First-principles data

formula & space group & case & functional & remark & result \\
\hline
cubic copper & No. 225 & B atom adsorption on the (111) surface, unreconstructed vicinal (557), step type: A (close-packed, square microfacet), terrace width: 12.4 Å, coverage: 1 B/7.6 Å of step & PBEsol & the same calculation in r2SCAN+rVV10 missed its lab check & step binding energy (most stable step site vs. most stable terrace site, positive if the step is favored) 1.17 eV; change in step formation energy per unit length when B moves from a terrace site to a step site -154 meV/Å; log10 of the step-to-terrace site occupancy ratio (most stable site of each, dilute Boltzmann estimate at 25 °C) 19.8; log10 of the step-to-terrace site occupancy ratio (most stable site of each, dilute Boltzmann estimate at 200 °C) 12.5; log10 of the step-to-terrace site occupancy ratio (most stable site of each, dilute Boltzmann estimate at 400 °C) 8.8 \\
Ir & Fm-3m & solute Mn on the (111) surface, unreconstructed, with the B step (close-packed, with a triangular microfacet), on the vicinal (332) surface with terraces 12.5 Å wide, one Mn per 8.1 Å of step & RPBE on rescaled PBEsol geometries & the same calculation in r2SCAN+rVV10 missed its lab check; a single point with large forces left, so relaxing it would change the energy & step binding energy (most stable step site vs. most stable terrace site, positive if the step is favored) 0.33 eV; change in step formation energy per unit length when Mn moves from a terrace site to a step site -40 meV/Å; log10 of the step-to-terrace site occupancy ratio (most stable site of each, dilute Boltzmann estimate at 25 °C) 5.6; log10 of the step-to-terrace site occupancy ratio (most stable site of each, dilute Boltzmann estimate at 200 °C) 3.5; log10 of the step-to-terrace site occupancy ratio (most stable site of each, dilute Boltzmann estimate at 400 °C) 2.5 \\